HSE06 on r2SCAN geometries (VASP) predicts that nitrogen on a germanium site at a coherent twin boundary (CTB) on (111) in cubic Ge (Fd-3m) (defect charge +1, its bulk site taken as zero) (remark: not checked against measurements) has a site energy (1.2 Å from the fault's middle, in hexagonal stacking) of -0.024 eV and a site energy (2.1 Å from the fault's middle, in cubic stacking) of -0.036 eV.

rev-vdW-DF2//r2SCAN+rVV10 predicts that the ligand transfer F* + SiHCl(CH3)2 → Cl* + SiHF(CH3)2, which hands Cl to a top Zr atom (originally bonded to 5 F and 3 O) on fluorinated monoclinic ZrO2(-111), with 18.0 F per nm² (1.33 nm² cell) (remark: not checked against measurements; the starting site has a lower form; the surface is metastable, as it has a lower form) has an adsorption energy before reaction (negative if bound) of -0.52 eV and a reaction energy (from the separated reactants to the adsorbed products, before desorption) of 0.54 eV.

LDA on r2SCAN+rVV10 geometries gives the 180° ferroelectric domain wall parallel to (100) in the polar orthorhombic (Pca2_1) phase of HfO2 (tetragonal mode not reversed, polar layers unshifted, strain ⊥ P: -1.5% along a, 0% along b) (remark: not checked against measurements) a wall energy of 256.8 mJ/m² and a barrier for the whole wall to move one step (with oxygen staying in its cation tetrahedron) of 101.0 mJ/m².

DFT-HSE06 predicts that oxygen-site carbon in hexagonal La2O3 (P-3m1) (charge -1, spin 1/2, on the O site with 6 La at a mean 2.73 Å, about D3d symmetry, nucleus: La with 6 O at 2.39 to 2.78 Å and 1 C at 2.73 Å, 2.73 Å from the atom with the most spin, mean of 6 alike) (remark: the isotropic part lacks core polarization) has a principal ¹³⁹La hyperfine value (smallest in size) of 28.2 MHz, a principal ¹³⁹La hyperfine value (middle in size) of 31.2 MHz and a principal ¹³⁹La hyperfine value (largest in size) of 73.7 MHz.

HSE06 ΔSCF on r2SCAN+rVV10 geometries gives a C atom (in C16H41N4Nb; bonded to 2 H, N and C; C-N 1.50 Å, C-C 1.51 Å) of reacted Nb(NtBu)(NEt2)3 (turned into C16H41N4Nb (with H2 from the slab, on O)) on α-cristobalite SiO2(101) surface with 4.9 single silanol groups per nm² (adsorbed at an areal density of 0.61/nm²) (remark: not checked against measurements; other products may be lower) a core-level C 1s binding-energy shift (relative to C bonded to 2 H, N and C in gaseous Nb(NtBu)(NEt2)3) of 0.00 eV.

PBE0-D3(BJ)/SMD//B3LYP-D4 predicts that the reaction in which H2O2 in water oxidizes the germanium–silicon bond of the SiGe model cluster Ge(SiH3)(OH)2-SiH3 (3 extra explicit H2O, [etchant] = 1 M, multistep oxidation pathway) (remark: this method missed its lab check; ωB97M-V's barriers for Ge and SiGe are far above those from measured etch rates) has a Gibbs energy barrier at 25 °C (largest rise from the reactants or any minimum reached first) of 79.8 kJ/mol and a log10 of the Eyring rate per bond in s⁻¹ (25 °C, 1 mol/L of etchant) of -1.2.

r2SCAN+rVV10 predicts that Br-covered NiAl(110) at a coverage of 8.7 Br atoms/nm², starting from the clean surface (lateral cell area of 0.92 nm²) has a mean Bader charge before the modification (surface Ni bonded to 1 Br of the added atoms) of -1.81 e, a mean Bader charge after the modification (surface Ni bonded to 1 Br of the added atoms) of -1.59 e, a mean length of the intact back bonds to Al before the modification (surface Ni bonded to 1 Br of the added atoms) of 2.448 Å and a mean length of the intact back bonds to Al after the modification (surface Ni bonded to 1 Br of the added atoms) of 2.448 Å.

r2SCAN-D4//ωB97X-D3(BJ) predicts that the gas-phase dissociative ionization e⁻ + Cu(OEt) → Cu⁺ + OEt + 2 e⁻ (remark: not checked against measurements; a structure keeps a stray imaginary mode) has a thermochemical threshold energy at 0 K of 10.76 eV.

ωB97M-V without VV10//ωB97X-D3(BJ) gives gaseous SiH3(OEt) (name: ethoxysilane) a dipole moment of 1.16 D.

DFT-r2SCAN gives an O atom (bonded to 3 In and 1 Zn; 3.48 Å from the defect) at interstitial H (charge -1; as a hydroxyl; nearest metals Zn at 2.5 Å, In at 2.6 Å, In at 2.7 Å, Zn at 2.8 Å and In at 2.8 Å) in amorphous indium zinc oxide with an atomic In:Zn ratio of 1:1 (remark: not checked against measurements; a learned potential made the glass; it may ionize in a larger cell; metals trap two of the electrons, and in HSE06 such forms are almost never as stable as charge +1; includes a lasting rearrangement of the glass; without the cell's charged background, about 0.2 eV higher per unit of positive charge; with the core hole its sign may differ) an initial-state O 1s binding-energy shift (relative to its element's mean in the defect-free film) of 0.31 eV and an initial-state O 1s binding-energy shift (relative to the same atom without the defect) of 0.06 eV.

r2SCAN+rVV10 predicts that the band of the Mo-F stretch of F bonded to Mo and Ru (mixed with the skeletal bend at Ru bonded to F, Mo and 9 Ru; one mode per cell) at the reacting site after the step MoF6 → MoF5* + F* on clean Ru(0001) (lateral cell size 1.0 nm²) (remark: not checked against measurements; the product may have lower forms) has an infrared intensity (per cell, field normal to the surface) of 7.0 km/mol.

DFT-r2SCAN predicts that the 13 non-hydroxyl O atoms (those within 4 Å of the defect) at interstitial H (charge -1; as a hydroxyl; nearest metals Zn at 2.5 Å, Ga at 2.6 Å, Ga at 2.6 Å, Zn at 2.7 Å and In at 3.0 Å) in InGaZnO4 (amorphous) (remark: not checked against measurements; a learned potential made the glass; it may ionize in a larger cell; metals trap two of the electrons, and in HSE06 such forms are almost never as stable as charge +1; includes a lasting rearrangement of the glass; without the cell's charged background, about 0.2 eV higher per unit of positive charge) has a mean initial-state O 1s binding-energy shift (relative to the same atoms without the defect) of 0.05 eV.

r2SCAN+rVV10//rev-vdW-DF2 predicts that the reaction RhH(PF3)4(g) + SiCl4(g) + 3/2 H2(g) → RhSi(s) + 4 PF3(g) + 4 HCl(g) (remark: this method missed its lab check, putting depositions too far uphill) has an electronic reaction energy of 4.23 eV, a reaction free energy with each gas at 1 bar (200 °C) of 0.63 eV, a reaction free energy with each gas at 1 bar (300 °C) of -0.06 eV and a reaction free energy with each gas at 1 bar (400 °C) of -0.75 eV.

LAK predicts that Mo2CoB2 (Immm) (remark: not checked against measurements) has a ballistic conductance per area (across the (001) plane) of 0.589 ×10¹⁵ S/m², a ballistic conductance per area (across the (100) plane) of 0.739 ×10¹⁵ S/m², a ballistic conductance per area (across the (010) plane) of 0.842 ×10¹⁵ S/m², a ballistic conductance per area (across the (110) plane) of 0.765 ×10¹⁵ S/m², a ballistic conductance per area (across the (101) plane) of 0.721 ×10¹⁵ S/m² and a ballistic conductance per area (across the (011) plane) of 0.779 ×10¹⁵ S/m².

B2GP-PLYP-D3(BJ)//ωB97X-D3(BJ) gives the gas-phase dissociative electron attachment e⁻ + B(tBu)Cl2 → BCl2⁻ + tBu (remark: not checked against measurements) a thermochemical threshold energy at 0 K of 2.84 eV.

r2SCAN+rVV10 predicts that polar orthorhombic Hf0.5Zr0.5O2 (space group 29) with cation-site Ca at 6.25% and compensating O vacancies on 3.12% of the O sublattice ((111) layer biaxially strained by +2%, one Hf15Zr15Ca2O62 quasirandom cell, no configurational averaging) has an effective coordination number of Ca of 5.9, a mean bond length of Ca of 2.327 Å, an effective coordination number of Hf of 6.5, a mean bond length of Hf of 2.133 Å, an effective coordination number of Zr of 6.4 and a mean bond length of Zr of 2.146 Å.

DFT-r2SCAN gives polar orthorhombic Hf0.5Zr0.5O2 (space group 29) with cation-site La at 18.8% and compensating O vacancies on 4.69% of the O sublattice (no applied stress, random alloy modelled by one Hf13Zr13La6O61 SQS, single-domain, axis convention: 1 the longest axis, 3 parallel to P on the fluorite-referenced branch) (remark: not checked against measurements; the polar phase is strongly distorted) an elastic constant C11 of 294 GPa, an elastic constant C22 of 331 GPa, an elastic constant C33 of 326 GPa, an elastic constant C23 of 122 GPa, an elastic constant C13 of 104 GPa and an elastic constant C12 of 118 GPa.

r2SCAN ΔSCF on r2SCAN+rVV10 geometries predicts that a surface Mo atom (bonded to H and 10 Mo, and to C of the adsorbate; level with the adsorbate-free surface's top heavy atom; one of 2 alike) beside intact adsorbed Pt(MeCp)Me3 on clean Mo(110) (adsorbed at an areal density of 0.89/nm²) (remark: its lab check passed, but had no case like this; partly dissociated, with a bond stretched by over 18%) has a core-level Mo 3d5/2 binding energy (from the Fermi level, calibrated to one measured line) of 227.60 eV, a core-level Mo 3d5/2 binding-energy shift (relative to the substrate's own line) of -0.29 eV, an initial-state part of the Mo 3d5/2 shift (relative to the substrate's own line) of -0.23 eV and a final-state (screening) part of the Mo 3d5/2 shift (relative to the substrate's own line) of -0.06 eV.

DFT-r2SCAN predicts that an O atom (neighbours Ga at 1.85 Å (which has 4 O), Ga at 1.90 Å (3 O), Zn at 1.91 Å (3 O); 2.63 Å from the defect) at an O vacancy holding one H (charge 0; as H on metal; the missing O was bonded to 1 Ga and 3 Zn; nearest metals Zn at 1.7 Å, Ga at 1.8 Å, Zn at 2.0 Å, In at 3.2 Å and Ga at 3.5 Å) in non-crystalline In–Ga–Zn oxide with [In]:[Ga]:[Zn] = 3:2:1 (remark: not checked against measurements; a learned potential made the glass; this form is never the stable one in HSE06) has an isotropic ¹⁷O hyperfine coupling of -41.6 MHz, a principal ¹⁷O hyperfine value (smallest in size) of -29.5 MHz, a principal ¹⁷O hyperfine value (middle in size) of -29.6 MHz and a principal ¹⁷O hyperfine value (largest in size) of -65.7 MHz.

DFT-r2SCAN gives Cl solute at the Σ13(431)[-111] symmetric tilt grain boundary of fcc Cu (taking the place of copper atoms, 3.07 solute atoms per square nanometre) a shortest Cl-Cu distance of 2.29 Å, a Bader charge of the Cl solute of -0.62 e and an expansion normal to the boundary, relative to the clean one of 0.23 Å.

r2SCAN-D4//ωB97X-D3(BJ) gives the gas-phase EI fragmentation pathway NbO(NH2) + e⁻ → [NbO]⁺ + NH2 + 2e⁻ (remark: not checked against measurements) a thermochemical threshold energy at 0 K of 11.02 eV.

transition-state theory on r2SCAN+rVV10 predicts that one H2O molecule in amorphous phase of Si2N2O (diffusion bottleneck of a single cell, in an Si6N3O3 ring, centered 1.4 Å from the closest atom of the guest-free glass, closest contact d(H–O) = 1.47 Å) (remark: not checked against measurements; a learned potential made the glass; for the intact gas, which may also react with the glass; uncertain by an order of magnitude or more; a real film may be far more permeable) has a log10 of the permeability in mol/(m s Pa) (that cell's, dilute gas, 200 °C) of -64.5, a log10 of the permeability in mol/(m s Pa) (that cell's, dilute gas, 400 °C) of -50.2 and a log10 of the permeability in mol/(m s Pa) (that cell's, dilute gas, 900 °C) of -35.8.

optB88-vdW//rev-vdW-DF2 predicts that cyclo-[CH(SiH2)CHCHCHCH] on Si-terminated NbSi2(10-12) (remark: the same calculation in rev-vdW-DF2 missed its lab check) has a formation energy (against SiH4(g), CH4(g) and H2(g)) of 4.12 eV.

DFT-r2SCAN gives Lu-substituted InGaZnO4 (R3m, 11.1% of the In sublattice, 1.4×10²¹ cm⁻³) (crystal with Ga and Zn segregated by layer, superlattice of neutral dopant atoms, dopant-free r2SCAN cell parameters) (remark: not checked against measurements) a mean linear lattice strain if the cell were freed of 0.060 %, a lattice strain along c if the cell were freed of -0.175 %, a lattice strain perpendicular to c if the cell were freed of 0.177 %, a linear lattice strain per dopant density of 0.44 Å³ and a calculated change in the band gap from the dopants' lattice strain alone of -0.001 eV.

DFT-HSE06 gives wurtzite-type GaN with scandium on 16.7% of the cation sites, filling adjoining basal planes sequentially (Ga40Sc8N48 supercell, zero stress) (remark: not checked against measurements) an electromechanical coupling kt² of 2.1 %.

r2SCAN+rVV10 predicts that a free-standing (110) film of 4 cation layers cut from rutile (P42/mnm) TiO2 (2×1 cell, with 2 HCl taken up on each face per 38 Å² cell) (remark: not checked against measurements) has a mean bond length of Cl bound to 1 cation (at the surface) of 2.39 Å, a mean Bader charge of Cl bound to 1 cation (at the surface) of -0.63 e, a mean bond length of Cl bound to 2 cations (at the surface) of 2.43 Å, a mean Bader charge of Cl bound to 2 cations (at the surface) of -0.60 e, a mean bond length of O bound to 2 cations (at the surface) of 1.80 Å and a mean Bader charge of O bound to 2 cations (at the surface) of -0.98 e.

r2SCAN-D4//ωB97X-D3(BJ) gives the gas-phase ion-pair formation e⁻ + Se(OH)(OiPr) → Se(OH)⁻ + OiPr⁺ (rearranged) + e⁻ (remark: not checked against measurements) a thermochemical threshold energy at 0 K of 6.37 eV.

DFT-PBEsol predicts that Al0.75Sc0.25N in the layered hexagonal phase constrained flat, with anion-site O at 6.25% and compensating cation vacancies at 2.08% of cation sites (cell and ions relaxed to zero stress, single Al35Sc12N45O3 SQS cell) (remark: not checked against measurements) has an energy relative to the wurtzite phase of 83.6 meV per formula unit.

transition-state theory on HSE06-D3(BJ)//r2SCAN+rVV10 with a ωB97M-V cluster correction gives the reaction SiH2Cl2(g) → SiHCl2* + H* (dissociative adsorption) at the two atoms of one dimer (bare Si and bare Si) on otherwise Br-saturated Si(001)(2×1) (2.36 nm² slab cell) (remark: r2SCAN+rVV10 missed its lab check on barriers) a log10 of the rate of crossing the barrier in s⁻¹ (from the gas at 1 Torr, per free site, 400 °C) of 2.3, a log10 of the rate of crossing the barrier in s⁻¹ (from the gas at 1 Torr, per free site, 600 °C) of 2.0, a log10 of the rate of crossing the barrier in s⁻¹ (from the gas at 1 Torr, per free site, 800 °C) of 1.9, a log10 of the rate of crossing the barrier in s⁻¹ (from the gas at 1 Torr, per free site, 1000 °C) of 1.9, a log10 of the rate constant of crossing the barrier in s⁻¹ (from the adsorbed state, 400 °C) of 8.0 and a log10 of the rate constant of crossing the barrier in s⁻¹ (from the adsorbed state, 600 °C) of 9.0.

ωB97M-V//ωB97X-D3(BJ) predicts that gas-phase TaCl3Br2 fragmenting into TaCl2Br2 and atomic chlorine (remark: not checked against measurements) has a bond dissociation energy at 0 K of 3.47 eV.

LAK gives orthorhombic Ta3B4 (Immm) (r2SCAN-optimized geometry with lattice parameters a < b < c) a mean Fermi velocity of 8.17 ×10⁵ m/s.

DFT-PBEsol predicts that MoSi2 (I4/mmm) (C11b structure, in uniaxial strain normal to (110), lateral lattice held) (remark: not checked against measurements; in r2SCAN an instability sets in before the peak) has an ideal strength in uniaxial strain (first peak of the true stress) of 41.2 GPa and an engineering tensile strain at the peak stress of 21 %.